First-principles data

[r2SCAN-L] Pt19Ir2Rh15 in Cm, dopants close together (remark: doubtful: it includes the strain energy of another functional's geometry): interaction energy of the pair (negative for attraction) = -0.083 eV